Simulation summary

compound	theory	remark	result
glassy Hf0.89Ba0.11Ox	r²SCAN+rVV10	a learned potential made the glass	harmonic heat capacity (100 K) 0.120 J/(g K); harmonic heat capacity (150 K) 0.174 J/(g K); harmonic heat capacity (200 K) 0.217 J/(g K); harmonic heat capacity (250 K) 0.248 J/(g K); harmonic heat capacity (300 K) 0.271 J/(g K); harmonic heat capacity (400 K) 0.301 J/(g K)
melt-quenched amorphous Fe0.61P0.23Ti0.09B0.07	r2SCAN	a learned potential made the glass	harmonic heat capacity (500 K) 0.514 J/(g K); harmonic heat capacity (600 K) 0.521 J/(g K)
amorphous Hf54Y24Al11Ti11 oxide	r²SCAN+rVV10	a learned potential made the glass	harmonic heat capacity (500 K) 0.404 J/(g K); harmonic heat capacity (600 K) 0.418 J/(g K)
amorphous Zn65Ge25W10 oxide	r²SCAN+rVV10	a learned potential made the glass	harmonic heat capacity (100 K) 0.216 J/(g K); harmonic heat capacity (150 K) 0.303 J/(g K); harmonic heat capacity (200 K) 0.368 J/(g K); harmonic heat capacity (250 K) 0.417 J/(g K); harmonic heat capacity (300 K) 0.454 J/(g K); harmonic heat capacity (400 K) 0.503 J/(g K)